Na2MnGe2Se6 [I4/mcm, No. 140] / DFT-LDA / ΔHf: -0.47 eV/atom
K2B4O7 [P-1, No. 2] / PBE+D3 / lattice parameter along the a axis: 6.501 Å / b: 9.650 Å / unit cell dimension c: 10.445 Å / lattice angle α: 89.43 degrees / unit cell parameter beta: 77.25 degrees / γ: 78.85 degrees
D024 TiNi3 / r²SCAN-L / lattice parameter along the a axis: 5.082 Å / unit cell dimension c: 8.282 Å; vs measured: a = 5.1, c = 8.3 Å (D0_24)
Nb2SnC MAX phase [P63/mmc, No. 194] / HSEsol / elastic modulus C33: 305 GPa / elastic modulus C44: 127 GPa / elastic modulus C66: 92.5 GPa